Calculated properties

We ran r2SCAN+rVV10 on initially bare Cu(110), after adsorbing 8.4 N per nm² (0.72 nm² cell) (remark: a rebuilt layer, which a real surface needn't reach) and found that its mean Bader charge before the modification, lifted surface Cu bonded to 2 N of the added atoms is -0.01 e, its post-modification mean Bader charge, lifted surface Cu bonded to 2 added N is 0.51 e, its initial (pre-modification) average length of the surviving Cu–Cu back bonds of a lifted surface Cu that gains 2 N from the added atoms is 2.483 Å and its avg. d(Cu–Cu) of intact backbonds after modification (lifted surface Cu bound to 2 added N) is 2.626 Å.
When the reaction MoF6 → MoF5* + F* at a full inhibitor layer of acetic acid (bound by AcOH → C2H3O2* + ½ H2; 7.4 per nm²), less one molecule per cell, on bare W(110) surface (surface cell area 1.48 nm², p = 10 Pa) is calculated with transition-state theory on r2SCAN+rVV10 (remark: not checked against measurements; each molecule is taken to wait as the bound ion; the adsorbed precursor is ionized, so this holds only at about one per cell; with estimated vibrations), the Arrhenius activation energy referenced to the adsorbed state at 400 °C is 1.05 eV, the log10(A / s⁻¹) for the reaction from the adsorbed state at 400 °C is 12.0, the decadic logarithm of the rate coefficient in s⁻¹ for reaction out of the adsorbed state at 400 °C is 4.1 and the log10(r_fwd / s⁻¹) per site at 400 °C, reverse reaction neglected is 3.8.
We ran r2SCAN ΔSCF on r2SCAN+rVV10 geometries on a surface O atom (bonded to H and Ga, and to Ga of the adsorbate; 0.3 Å below the adsorbate-free surface's top heavy atom) beside the adsorbed product of the step O-H* + O-GaMe2* → (O)2GaMe* + CH4 (earlier: GaMe3 binds at O-H and loses Me as CH4) on non-crystalline InGaZnO₄ carrying 6.9 OH per nm² of surface (coverage 0.86 × 10¹⁴ cm⁻²) (remark: its lab check passed, but had no case like this; one small patch, and a learned potential made the glass; the surface is metastable, as it has a lower form; the product may have lower forms) and found that its O 1s BE (vs. E_vac of the adsorbate-free surface, one-point calibration to experiment) is 537.70 eV, its XPS chemical shift of O 1s from the substrate component is 3.16 eV, its ΔBE_initial(O 1s) vs. substrate peak is 1.77 eV and its O 1s core-level shift from the substrate line (final-state part only) is 1.39 eV.
We ran r2SCAN+rVV10 on the band of the bend of CH bonded to three Si (2 modes per cell) at the reacting site after the step PH3(g) → PH2* + H* (at the two atoms of one dimer (bare Si and bare C)) on bare silicon (001) surface with a 2×1 reconstruction (A_cell = 2.4 nm²) (remark: the product may have lower forms) and found that its lowest harmonic frequency in the band is 956 cm^-1 and its highest harmonic frequency in the band is 971 cm^-1.
When the reaction Y* + F* + HCl(g) → YCl* + HF(g) at a top Y atom (originally bonded to 8 F) on YF₃(010) (A = 1.66 nm² per surface cell) is calculated with r2SCAN+rVV10 (remark: not checked against measurements), the ligand-uptake reaction energy is 0.12 eV.
We ran RPBE//rev-vdW-DF2 on the reaction Co(CO)3(NO)(g) + SiHCl3(g) + 7/2 H2(g) → CoSi(s) + 3 CO(g) + 3 HCl(g) + NH3(g) + H2O(g) (remark: this method missed its lab check, putting depositions too far uphill) and found that its reaction energy without zero-point or thermal corrections is 0.46 eV, its reaction free energy at 200 °C with each gas at 1 bar is -1.05 eV, its reaction free energy at 300 °C with each gas at 1 bar is -1.43 eV and its reaction free energy at 400 °C with each gas at 1 bar is -1.79 eV.
We ran PBE0-D3(BJ)//ωB97X-D3(BJ) on gaseous Ru(dmae)2 (name: bis(2-dimethylaminoethoxo)ruthenium) (remark: the singlet is spin-contaminated, so the true gap may differ much; a ground state's spin is unsure) and found that its singlet energy relative to the triplet (without ZPE) is 0.11 eV.
We ran transition-state theory with Eckart tunneling on PW6B95-D3(BJ)//ωB97X-D3(BJ) on the abstraction reaction In(CH₃)₃ + H → In(CH₂)(CH₃)₂ + H₂ in the gas phase and found that its decadic logarithm of the reaction rate constant in cm³ per molecule per second at 100 °C in the high-pressure limit is -13.8, its decadic logarithm of the reaction rate constant in cm³ per molecule per second at 200 °C in the high-pressure limit is -13.1, its decadic logarithm of the reaction rate constant in cm³ per molecule per second at 300 °C in the high-pressure limit is -12.6 and its decadic logarithm of the reaction rate constant in cm³ per molecule per second at 400 °C in the high-pressure limit is -12.3.
We ran r2SCAN meta-GGA on Al on Hf's site in a stack of monoclinic HfO2(010) between Pt(111) electrodes (10.5 Å from the electrode's outer plane at interface 2, in the monoclinic HfO2, at a site bonded to 7 O, 9.4×10¹³ per cm²) (remark: one site in one model; not checked against measurements) and found that its E_f(EF = electrode Fermi level) vs. fcc Al and hcp Hf is 3.27 eV.
When Ge-doped m-Hf₀.₅Zr₀.₅O₂ (P21/c), 6.25 cat% Ge (epitaxial constraint: polar phase (111), biaxial strain 0%, orientation of lowest energy for this phase, 1 SQS, Hf₁₅Zr₁₅Ge₂O₆₄) is calculated with r2SCAN meta-GGA (remark: not checked against measurements; the monoclinic phase is strongly distorted), the mean static relative permittivity at constant strain is 28.3, the static permittivity normal to the film at fixed strain, with its long axis at about 55° to the film's normal, its twofold axis at about 55° to the film's normal and the normal within its acute angle is 23.9, the mean optical dielectric constant is 4.67, the minimum principal value of the static relative permittivity tensor at fixed strain is 17.6, the intermediate principal value of the clamped static dielectric tensor is 26.3 and the largest principal static relative permittivity ε^S is 41.0.
When the reaction MoCp(CO)2(NO)* → MoCp(CO)(NO)* + CO* on Mo(110) precovered with 1.1 (Cp) per nm² (lateral cell area: 1.75 nm²) is calculated with rev-vdW-DF2 (remark: this method missed its lab check on clean surfaces' barriers; the barrier may be too high, as the path starts above the reactants' lowest state), the transition-state level on the energy profile, with the gas-phase reactant as zero is -5.48 eV.
When a strontium dopant on an aluminum site in alpha-Al₂O₃ in R3̄c, rhombohedral is calculated with r2SCAN with HSE06 band edges + a polaron self-interaction correction (remark: this method missed its lab check on levels), the ZPL position for electron capture by a center of charge 0 is 5.95 eV, the relaxation energy for electron capture in charge state 0 is 1.53 eV, the mean phonon energy of the q → q − 1 electron-capture transition with q = 0 is 90 meV, the Huang–Rhys factor (lower bound) for electron capture in the 0 charge state is 16.9, the classical barrier for electron capture by multiphonon emission at a center of charge 0 is 3.20 eV and the emission FWHM at 300 K for electron capture in charge state 0 is 0.90 eV.
We ran PBE0-D3(BJ)//ωB97X-D3(BJ) on dissociative electron capture by gaseous CH₃CHFCH₃ to form the CH₃CHF⁻ anion and neutral CH₃ (parent molecule: 2-fluoropropane) (remark: not checked against measurements) and found that its thermodynamic threshold (T = 0 K) is 3.87 eV.
We ran ωB97M-V//ωB97X-D3(BJ) on the gas-phase dissociative ionization e⁻ + ZnMe2(thf) → ZnMe2⁺ + THF + 2 e⁻ (thf: tetrahydrofuran) (remark: not checked against measurements) and found that its thermodynamic threshold (T = 0 K) is 9.32 eV.
We ran scalar-relativistic r2SCAN on an isolated pair of neutral Ne and Fe atoms (lowest electronic state found, spin-unrestricted) and found that its twice the total spin projection (2S_z) at 1.1 Å is 2, its twice the total spin projection (2S_z) at 1.2 Å is 2, its twice the total spin projection (2S_z) at 1.3 Å is 4, its twice the total spin projection (2S_z) at 1.4 Å is 4, its twice the total spin projection (2S_z) at 1.5 Å is 4 and its twice the total spin projection (2S_z) at 1.6 Å is 4.
When one N atom replacing one O atom in a-Ga₂O₃ (relative to half a molecule each of N₂ and O₂, electron chemical potential at the CBM, O site originally bonded to Ga at 1.82, 1.91 and 1.95 Å) is calculated with HSE06 (relaxed in HSE06) (remark: a learned potential made the glass; not checked against measurements, and a related check on crystals missed; one site in one model), the formation energy in charge state +1 is 6.51 eV, the formation energy in charge state 0 is 4.90 eV and the formation energy in charge state -1 is 3.67 eV.
We ran RPBE on rescaled r2SCAN geometries on a free-standing [100] nanowire (d = 0.98 nm) of cubic Rh in Fm3̄m, cubic (21 atoms per unit cell) (remark: this method missed its lab check on elements' work functions) and found that its workfunction ϕ is 4.46 eV.
We ran ωB97M-V//ωB97X-D3(BJ) on gaseous CrBr (name: chromium monobromide) (remark: a ground state's spin is unsure) and found that its proportion of Cr 4s character in the extra electron's orbital in the optimised anion structure is 54 %, its proportion of Cr 3d character in the extra electron's orbital in the optimised anion structure is 17 %, its proportion of Br 4p character in the extra electron's orbital in the optimised anion structure is 11 %, its contribution from outside the free atoms' occupied shells to the extra electron's orbital in the optimised anion is 17 % and its root-mean-square (RMS) radius of the orbital occupied by the extra electron in the geometry-optimized anion is 2.4 Å.
We ran DFT (PBEsol) on oxygen interstitial in an platinum(111)/amorphous SiO₂/platinum(111) stack (at interface 1, 2.0 Å away from the last atomic plane of the electrode, 9.9×10¹³ cm⁻²) (remark: one site in one model) and found that its Bader electrons gained by the electrode from the defect is -0.84 and its net Bader charge of the O atom is -1.22 e.
We ran PBEsol on r2SCAN+rVV10 geometries on the 8-formula-unit SrHfO₃ perovskite supercell with 1 Ga substituted for Hf and 1 F for O (stress-free P1 cell, most stable ordering found, pseudocubic frame with a ≤ b ≤ c) (remark: this method missed its lab check) and found that its high-frequency dielectric constant along a is 4.36, its bb component of the electronic dielectric tensor is 4.37 and its high-frequency dielectric constant along c is 4.28.
We ran r2SCAN+rVV10 on a free-standing (001) film of 6 cation layers cut from monoclinic (P21/c) HfO2 (in-plane lattice relaxed, with areas as cut, bare) (remark: not checked against measurements) and found that its lower principal in-plane strain from the bulk's lattice (positive if tensile) is -4.35 %, its higher principal in-plane strain from the bulk's lattice (positive if tensile) is 1.98 % and its energy gained by relaxing the in-plane lattice is 58.6 meV per cation.
We ran ωB97M-V/SMD//B3LYP-D4 on the transition state in the aqueous cleavage of the Hf-O bond of Hf(OH)3-OHf(OH)3 (a cluster model of HfO2) by acid hydrolysis with H3O⁺ (1 further explicit water, etchant at 1 mol/L, hydrolysis; at this point: Hf-O breaks) and found that its Wiberg bond order between the central Hf and the leaving O is 0.08, its IAO charge on the central Hf atom is 1.79 e and its IAO charge on the leaving O is -0.85 e.
When Sb in place of one Si atom 0.6 Å below the Ni-terminated δ-Ni2Si(100) surface (axes b < a < c, Sb relaxes off the site) is calculated with BEEF-vdW on rescaled rev-vdW-DF2 geometries (remark: the same calculation in rev-vdW-DF2 missed its lab check on pure metals), the segregation energy relative to the equivalent site 3.5 Å below the surface (negative if this site is favored) is -1.88 eV.
When H₂SO₄-promoted Si–N hydrolysis of the silicon nitride model cluster SiF₃-N(SiH₃)₂ in water (associative mechanism, 3 additional explicit waters, preformed etchant complex at 1 mol/L) is calculated with r2SCAN-D4/SMD//B3LYP-D4 (remark: this method missed its lab check; the change with temperature is unreliable; ωB97M-V's Si-N barriers are far below those from measured etch rates), the common logarithm of the transition-state theory (TST) rate per bond per second with 1 molar pre-associated etchant at 80 °C is 4.6 and the common logarithm of the transition-state theory (TST) rate per bond per second with 1 molar pre-associated etchant at 160 °C is 4.3.
When gaseous SbMe2(NEtMe) is calculated with PBE0-D3(BJ), the closest Sb-C separation between the central atom and its ligands is 2.150 Å, the longest Sb-C bond length, centre to ligand is 2.161 Å, the central-atom-to-ligand Sb-N distance is 2.038 Å, the intrinsic atomic orbital charge on the central Sb is 0.87 e and the Bader partial charge on the Sb centre is 1.27 e.
We ran ωB97M-V/SMD//B3LYP-D4 on intermediate 1 for H₃PO₄-assisted Si-N hydrolysis of Si(NH₂)(OH)₂-NH₂ (Si3N4 cluster model) in water (3 further explicit waters, etchant at 1 mol/L, associative path; at this point: adduct) and found that its Wiberg bond order between the central Si and the leaving N is 0.44, its IAO charge on the central Si atom is 1.80 e and its IAO charge on the leaving N is -0.76 e.
When the aqueous cleavage of the Zn-O bond of Zn(OH)(H2O)2-OSn(OH)3 (a cluster model of an oxide of In, Ga, Zn or Sn, such as IGZO or ITO) by acid hydrolysis with H3O⁺ (hydrolytic pathway, 1 M etchant, 3 added explicit waters) is calculated with ωB97M-V/C-PCM//B3LYP-D4 (remark: this method missed its lab check; a structure keeps a stray imaginary mode; includes the metal's uptake of water; the metal may hold too few waters; forms with a further bridge, which can be much lower, were left out), the G_rel of the reactant complex (RC) at 25 °C, with the infinitely separated reactants set to zero is -150.1 kJ/mol.
When tetragonal (P42/nmc) ZrO₂ co-doped with 6.25 at.% Si and 6.25 at.% Sn (cation basis) (fully relaxed, single Zr₂₈Si₂Sn₂O₆₄ SQS) is calculated with DFT-LDA (remark: the same calculation in r2SCAN+rVV10 missed its lab check; the cell is held, and may deform if free), the mean static relative permittivity at constant strain is 37.5, the minimum principal value of the static relative permittivity tensor at fixed strain is 20.2, the intermediate principal value of the clamped static dielectric tensor is 45.6 and the largest principal static relative permittivity ε^S is 46.6.
When the gas-phase addition of HI to MoOF₄ to form Mo(OH)F₄I is calculated with ωB97X-D3(BJ), the Δ‡S at 298 K and 1 bar (singlet PES, referenced to separated reactants) is -138.5 J/(mol K) and the ZPE correction to the singlet barrier height measured from the isolated reactants is -1.2 kJ/mol.
When SiCl₂CH₃ on the Si-terminated (111) surface of CoSi₂ is calculated with r2SCAN+rVV10//rev-vdW-DF2 (remark: the same calculation in rev-vdW-DF2 missed its lab check), the ΔE_form (ref. CH₄(g), SiH₄(g), HCl(g), H₂(g)) is -2.64 eV.
When an O atom (bonded to 1 In, 1 Ga and 2 Zn; to 1 Ga and 2 Zn without the defect; 3.64 Å from the defect) at interstitial H (charge +1; as a hydroxyl; nearest metals Zn at 2.4 Å, In at 2.6 Å, In at 2.6 Å, Ga at 2.9 Å and Ga at 3.0 Å) in amorphous 1:2:1 indium-gallium-zinc oxide is calculated with LAK on r2SCAN geometries (remark: such values missed their lab check; a learned potential made the glass), the ¹⁷O quadrupole coupling constant (C_Q) is 3.39 MHz.
We ran r2SCAN meta-GGA on an aluminum dopant on a silicon site in β-Si₃N₄ in P6₃/m, hexagonal (charge -1, Cs symmetry, atom: the defect's Al, with 4 N as neighbours) and found that its on-site IFC along the stiffest principal axis (rest of the lattice fixed) is 29.2 eV/Å², its on-site IFC (intermediate axis, other atoms fixed) is 26.4 eV/Å² and its smallest eigenvalue of the on-site force-constant matrix with all other atoms held fixed is 23.9 eV/Å².